With DFT-r2SCAN, we obtain for a Zn atom (bonded to 5 O; to 4 O without the defect; 2.22 Å from the defect) at interstitial H (charge -1; as a hydroxyl; nearest metals Zn at 2.2 Å, In at 2.4 Å, In at 2.6 Å, Zn at 2.7 Å and Zn at 2.8 Å) in amorphous 2:1:3 indium-gallium-zinc oxide (remark: not checked against measurements; a learned potential made the glass; it may ionize in a larger cell; metals trap two of the electrons, and in HSE06 such forms are almost never as stable as charge +1; without the cell's charged background, about 0.2 eV higher per unit of positive charge; with the core hole its sign may differ) an initial-state Zn 1s core-level shift (CLS) from the mean Zn binding energy in the defect-free film of -0.53 eV and a Zn 1s binding energy shift in the initial-state approximation, relative to the same atom without the defect of -0.24 eV.
Calculations on a Zn atom (neighbours O at 1.83, 1.88 and 1.99 Å; nearest metal Zn at 2.88 Å; 2.19 Å from the defect) at an O vacancy (charge +2; the missing O was bonded to 2 In and 1 Zn; nearest metals In at 2.1 Å, Zn at 2.2 Å, In at 2.3 Å, Zn at 2.6 Å and Zn at 3.2 Å) in amorphous indium zinc oxide with an atomic In:Zn ratio of 1:2 with DFT-r2SCAN (remark: not checked against measurements; a learned potential made the glass; without the cell's charged background, about 0.2 eV higher per unit of positive charge; with the core hole its sign may differ) yield an initial-state Zn 1s core-level shift (CLS) from the mean Zn binding energy in the defect-free film of 1.33 eV and a Zn 1s binding energy shift in the initial-state approximation, relative to the same atom without the defect of 1.20 eV.
Calculations on a Zn atom (with a share of the trapped electrons; neighbours O at 1.89, 2.03 and 2.28 Å; nearest metal Zn at 2.47 Å; 3.88 Å from the defect) at interstitial H (charge -1; as a hydroxyl; nearest metals Zn at 2.4 Å, Zn at 2.4 Å, Zn at 2.7 Å, Zn at 2.9 Å and Ga at 3.3 Å) in amorphous Ga-Zn oxide (Ga:Zn = 1:2) with DFT-r2SCAN (remark: not checked against measurements; a learned potential made the glass; metals trap two of the electrons, and in HSE06 such forms are almost never as stable as charge +1; includes a lasting rearrangement of the glass; without the cell's charged background, about 0.2 eV higher per unit of positive charge; with the core hole its sign may differ) yield an initial-state Zn 1s core-level shift (CLS) from the mean Zn binding energy in the defect-free film of 0.78 eV and a Zn 1s binding energy shift in the initial-state approximation, relative to the same atom without the defect of 0.49 eV.
With DFT-r2SCAN, we obtain for a Zn atom (bonded to 4 O; 2.52 Å from the defect) at interstitial H (charge -1; as a hydroxyl; nearest metals Zn at 2.5 Å, Ga at 2.6 Å, Ga at 2.6 Å, Zn at 2.7 Å and Zn at 2.9 Å) in amorphous gallium zinc oxide with an atomic Ga:Zn ratio of 1:1 (remark: not checked against measurements; a learned potential made the glass; metals trap two of the electrons; without the cell's charged background, about 0.2 eV higher per unit of positive charge; with the core hole its sign may differ) an initial-state Zn 1s core-level shift (CLS) from the mean Zn binding energy in the defect-free film of 0.42 eV and a Zn 1s binding energy shift in the initial-state approximation, relative to the same atom without the defect of 0.12 eV.
With DFT-r2SCAN, we obtain for a Zn atom (bonded to 4 O; 2.02 Å from the defect) at an O vacancy (charge +2; the missing O was bonded to 1 In and 2 Zn; nearest metals Zn at 2.0 Å, Zn at 2.4 Å, In at 2.7 Å, Ga at 3.1 Å and Ga at 3.5 Å) in amorphous 1:1:2 indium-gallium-zinc oxide (remark: not checked against measurements; a learned potential made the glass; without the cell's charged background, about 0.2 eV higher per unit of positive charge; with the core hole its sign may differ) an initial-state Zn 1s core-level shift (CLS) from the mean Zn binding energy in the defect-free film of 0.45 eV and a Zn 1s binding energy shift in the initial-state approximation, relative to the same atom without the defect of 0.39 eV.
With DFT-r2SCAN, we obtain for a Zn atom (bonded to 4 O; to 5 O without the defect; 2.98 Å from the defect) at interstitial H (charge -1; as a hydroxyl; nearest metals Ga at 2.3 Å, Ga at 2.3 Å, Zn at 2.8 Å, Zn at 3.0 Å and In at 3.0 Å) in amorphous 1:2:1 indium-gallium-zinc oxide (remark: not checked against measurements; a learned potential made the glass; metals trap two of the electrons, and in HSE06 such forms are almost never as stable as charge +1; includes a lasting rearrangement of the glass; without the cell's charged background, about 0.2 eV higher per unit of positive charge; with the core hole its sign may differ) an initial-state Zn 1s core-level shift (CLS) from the mean Zn binding energy in the defect-free film of 0.08 eV and a Zn 1s binding energy shift in the initial-state approximation, relative to the same atom without the defect of 0.22 eV.
Calculations on a Zn atom (bonded to 5 O and 1 H; to 5 O without the defect; 1.86 Å from the defect) at interstitial H (charge -1; as H on metal; nearest metals Zn at 1.6 Å, Zn at 1.9 Å, In at 2.0 Å, Zn at 2.2 Å and In at 3.4 Å) in amorphous 5:1:6 indium-gallium-zinc oxide with DFT-r2SCAN (remark: not checked against measurements; a learned potential made the glass; usually not the lowest form at this charge; without the cell's charged background, about 0.2 eV higher per unit of positive charge; with the core hole its sign may differ) yield an initial-state Zn 1s core-level shift (CLS) from the mean Zn binding energy in the defect-free film of 0.16 eV and a Zn 1s binding energy shift in the initial-state approximation, relative to the same atom without the defect of 0.02 eV.
With DFT-r2SCAN, we obtain for a Zn atom (neighbours O at 1.92, 1.95 and 1.98 Å; H at 1.76 Å; nearest metal Zn at 2.73 Å; 1.76 Å from the defect) at an O vacancy holding one H (charge +1; as H on metal; the missing O was bonded to 4 Zn; nearest metals Zn at 1.9 Å, Zn at 2.0 Å, Zn at 2.0 Å, Zn at 2.6 Å and In at 3.0 Å) in amorphous indium zinc oxide with an atomic In:Zn ratio of 1:5 (remark: not checked against measurements; a learned potential made the glass; without the cell's charged background, about 0.2 eV higher per unit of positive charge; with the core hole its sign may differ) an initial-state Zn 1s core-level shift (CLS) from the mean Zn binding energy in the defect-free film of 0.67 eV and a Zn 1s binding energy shift in the initial-state approximation, relative to the same atom without the defect of 0.88 eV.
With DFT-r2SCAN, we obtain for a Zn atom (bonded to 4 O; 3.39 Å from the defect) at an O vacancy holding two H (charge +2; as one H on metal and a hydroxyl; the missing O was bonded to 2 Ga and 1 Zn; nearest metals Zn at 1.7 Å, Ga at 1.8 Å, Ga at 3.1 Å, Ga at 3.3 Å and Ga at 3.3 Å) in amorphous Ga-Zn oxide (Ga:Zn = 2:1) (remark: not checked against measurements; a learned potential made the glass; includes a lasting rearrangement of the glass; without the cell's charged background, about 0.2 eV higher per unit of positive charge; with the core hole its sign may differ) an initial-state Zn 1s core-level shift (CLS) from the mean Zn binding energy in the defect-free film of 0.43 eV and a Zn 1s binding energy shift in the initial-state approximation, relative to the same atom without the defect of 0.12 eV.
Calculations on a Zn atom (bonded to 5 O; 3.94 Å from the defect) at an O vacancy (charge 0; the missing O was bonded to 1 Ga and 2 Zn; nearest metals Ga at 1.5 Å, Zn at 1.7 Å, Zn at 2.2 Å, Zn at 3.1 Å and Zn at 3.2 Å) in amorphous 1:1:4 indium-gallium-zinc oxide with DFT-r2SCAN (remark: not checked against measurements; a learned potential made the glass; with the core hole its sign may differ) yield an initial-state Zn 1s core-level shift (CLS) from the mean Zn binding energy in the defect-free film of 0.22 eV and a Zn 1s binding energy shift in the initial-state approximation, relative to the same atom without the defect of 0.08 eV.
Calculations on a Zn atom (bonded to 4 O; 3.31 Å from the defect) at interstitial H (charge -1; as a hydroxyl; nearest metals Zn at 2.4 Å, Zn at 2.4 Å, Zn at 2.5 Å, Ga at 2.6 Å and Zn at 2.8 Å) in amorphous gallium zinc oxide with an atomic Ga:Zn ratio of 1:5 with DFT-r2SCAN (remark: not checked against measurements; a learned potential made the glass; metals trap two of the electrons, and in HSE06 such forms are almost never as stable as charge +1; without the cell's charged background, about 0.2 eV higher per unit of positive charge; with the core hole its sign may differ) yield an initial-state Zn 1s core-level shift (CLS) from the mean Zn binding energy in the defect-free film of 0.01 eV and a Zn 1s binding energy shift in the initial-state approximation, relative to the same atom without the defect of 0.00 eV.
Calculations on a Zn atom (bonded to 4 O; 2.79 Å from the defect) at interstitial H (charge -1; as a hydroxyl; nearest metals Zn at 2.4 Å, Zn at 2.5 Å, Zn at 2.8 Å, Zn at 2.8 Å and Zn at 2.8 Å) in amorphous In-Zn oxide (In:Zn = 1:1) with DFT-r2SCAN (remark: not checked against measurements; a learned potential made the glass; it may ionize in a larger cell; metals trap two of the electrons, and in HSE06 such forms are almost never as stable as charge +1; without the cell's charged background, about 0.2 eV higher per unit of positive charge; with the core hole its sign may differ) yield an initial-state Zn 1s core-level shift (CLS) from the mean Zn binding energy in the defect-free film of -0.09 eV and a Zn 1s binding energy shift in the initial-state approximation, relative to the same atom without the defect of -0.03 eV.
Calculations on a Zn atom (bonded to 4 O; 3.51 Å from the defect) at an O vacancy (charge 0; the missing O was bonded to 2 In and 1 Ga; nearest metals In at 1.7 Å, In at 1.9 Å, Ga at 2.6 Å, Ga at 3.1 Å and Ga at 3.4 Å) in amorphous In-Ga-Zn oxide (In:Ga:Zn = 3:2:1) with DFT-r2SCAN (remark: not checked against measurements; a learned potential made the glass; with the core hole its sign may differ) yield an initial-state Zn 1s core-level shift (CLS) from the mean Zn binding energy in the defect-free film of 0.09 eV and a Zn 1s binding energy shift in the initial-state approximation, relative to the same atom without the defect of -0.06 eV.
With DFT-r2SCAN, we obtain for a Zn atom (bonded to 3 O and 1 H; to 4 O without the defect; 1.66 Å from the defect) at an O vacancy holding two H (charge 0; as two H on metals; the missing O was bonded to 2 Ga and 2 Zn; nearest metals Zn at 1.9 Å, Ga at 2.0 Å, Ga at 2.1 Å, Zn at 2.4 Å and Zn at 3.4 Å) in amorphous 1:3:2 indium-gallium-zinc oxide (remark: not checked against measurements; a learned potential made the glass; with the core hole its sign may differ) an initial-state Zn 1s core-level shift (CLS) from the mean Zn binding energy in the defect-free film of 0.32 eV and a Zn 1s binding energy shift in the initial-state approximation, relative to the same atom without the defect of 0.32 eV.
Calculations on a Zn atom (bonded to 4 O; 3.63 Å from the defect) at an O vacancy (charge +2; the missing O was bonded to 4 Zn; nearest metals Zn at 1.8 Å, Zn at 1.9 Å, Zn at 2.0 Å, Zn at 2.1 Å and Zn at 3.0 Å) in amorphous In-Zn oxide (In:Zn = 1:3) with DFT-r2SCAN (remark: not checked against measurements; a learned potential made the glass; without the cell's charged background, about 0.2 eV higher per unit of positive charge; with the core hole its sign may differ) yield an initial-state Zn 1s core-level shift (CLS) from the mean Zn binding energy in the defect-free film of 0.26 eV and a Zn 1s binding energy shift in the initial-state approximation, relative to the same atom without the defect of 0.57 eV.
With DFT-r2SCAN, we obtain for a Zn atom (bonded to 4 O; 2.61 Å from the defect) at interstitial H (charge -1; as a hydroxyl; nearest metals In at 2.4 Å, In at 2.5 Å, Zn at 2.6 Å, In at 2.7 Å and In at 2.8 Å) in amorphous In-Zn oxide (In:Zn = 2:1) (remark: not checked against measurements; a learned potential made the glass; it may ionize in a larger cell; metals trap two of the electrons, and in HSE06 such forms are almost never as stable as charge +1; includes a lasting rearrangement of the glass; without the cell's charged background, about 0.2 eV higher per unit of positive charge; with the core hole its sign may differ) an initial-state Zn 1s core-level shift (CLS) from the mean Zn binding energy in the defect-free film of -0.04 eV and a Zn 1s binding energy shift in the initial-state approximation, relative to the same atom without the defect of -0.13 eV.
Calculations on a Zn atom (bonded to 4 O; 2.81 Å from the defect) at an O vacancy holding two H (charge 0; as two H on metals; the missing O was bonded to 1 Ga and 3 Zn; nearest metals Ga at 1.6 Å, Zn at 2.1 Å, Zn at 2.2 Å, Zn at 2.7 Å and Zn at 3.4 Å) in amorphous 1:3:6 indium-gallium-zinc oxide with DFT-r2SCAN (remark: not checked against measurements; a learned potential made the glass; with the core hole its sign may differ) yield an initial-state Zn 1s core-level shift (CLS) from the mean Zn binding energy in the defect-free film of -0.08 eV and a Zn 1s binding energy shift in the initial-state approximation, relative to the same atom without the defect of 0.01 eV.
Calculations on a Zn atom (neighbours O at 1.92, 1.93 and 1.98 Å; H at 1.75 Å; nearest metal Ga at 2.96 Å; 1.75 Å from the defect) at an O vacancy holding two H (charge 0; as two H on metals; the missing O was bonded to 4 In; nearest metals In at 2.1 Å, In at 2.2 Å, In at 2.4 Å, In at 2.6 Å and In at 3.8 Å) in amorphous 3:1:1 indium-gallium-zinc oxide with DFT-r2SCAN (remark: not checked against measurements; a learned potential made the glass; the structure isn't a minimum in HSE06; with the core hole its sign may differ) yield an initial-state Zn 1s core-level shift (CLS) from the mean Zn binding energy in the defect-free film of 0.40 eV and a Zn 1s binding energy shift in the initial-state approximation, relative to the same atom without the defect of 0.34 eV.
With DFT-r2SCAN, we obtain for a Zn atom (bonded to 4 O; 3.74 Å from the defect) at interstitial H (charge -1; as a hydroxyl; nearest metals Ga at 2.3 Å, Zn at 2.5 Å, In at 2.6 Å, In at 2.8 Å and Zn at 2.8 Å) in amorphous In-Ga-Zn oxide (In:Ga:Zn = 3:1:2) (remark: not checked against measurements; a learned potential made the glass; it may ionize in a larger cell; metals trap two of the electrons, and in HSE06 such forms are almost never as stable as charge +1; without the cell's charged background, about 0.2 eV higher per unit of positive charge; with the core hole its sign may differ) an initial-state Zn 1s core-level shift (CLS) from the mean Zn binding energy in the defect-free film of 0.41 eV and a Zn 1s binding energy shift in the initial-state approximation, relative to the same atom without the defect of 0.00 eV.